Q: What does derived from AMSET without the carriers' screening of phonons (r2SCAN's bands fitted to HSE06's, with spin-orbit coupling), and from the phonons' Boltzmann equation (r2SCAN+rVV10) give for Bi4In2S9 (space group P-3c1, No. 165)?
A: The peak figure of merit with electrons at 900 K for the lattice scaled from 300 K is 0.346.

Q: What does derived from AMSET without the carriers' screening of phonons (r2SCAN's bands fitted to HSE06's, with spin-orbit coupling), and from the phonons' Boltzmann equation (r2SCAN) give for lutetium orthoarsenate (space group I41/amd, No. 141)?
A: The peak figure of merit with electrons at 900 K for the lattice scaled from 300 K is 0.0512.

Q: What does derived from AMSET without the carriers' screening of phonons (r2SCAN's bands fitted to HSE06's, with spin-orbit coupling), and from the phonons' Boltzmann equation (r2SCAN) give for hexagonal zinc metatitanate?
A: The peak figure of merit with electrons at 900 K for the lattice scaled from 300 K is 0.182.

Task: estimate the derived from AMSET without the carriers' screening of phonons (r2SCAN's bands fitted to HSE06's, with spin-orbit coupling), and from the phonons' Boltzmann equation (r2SCAN) result for MgCdO2 (space group R-3m).
Answer: peak figure of merit with electrons at 900 K for the lattice scaled from 300 K 0.075